First-principles data

crystal; symmetry; system; functional; remark; me* [m0]
trigonal Sr3As2 (strontium arsenide); P-3m1; -; DFT (PBEsol); -; 0.42
hexagonal PdCaO3; P63/mmc; at 4 gigapascals; r2SCAN meta-GGA; -; 0.88
monoclinic Hg2Zn3MgS2Se4; Cm; -; DFT (PBEsol); -; 0.07
tetragonal TaZrScO6; P42nm; -; r2SCAN meta-GGA; -; 1.49
monoclinic LaCO; C2/m; -; PBEsol+SOC; -; 1.46
monoclinic C22H12S2; P21; at 2 gigapascals; HSE06+D3(BJ); -; 1.56
Al4Se4BrClI2; P1; -; vdW-DF2; doubtful; 0.42
Mg3TeSe2; Immm; -2% biaxial strain in the (010) plane; OFR2; -; 0.28
orthorhombic GaVO4 (gallium vanadate); Pnc2; -; MGGAC; doubtful; 2.38
tetragonal AgK5O2Se; P4/mmm; +1% uniaxial deformation along [001]; DFT (PBEsol); -; 0.53
triclinic C26H10F2N4S2; P-1; at 1 gigapascals; HLE17; doubtful; 1.54
tetragonal CdBaAsF; P4/nmm; -; HSE06 hybrid DFT; -; 0.25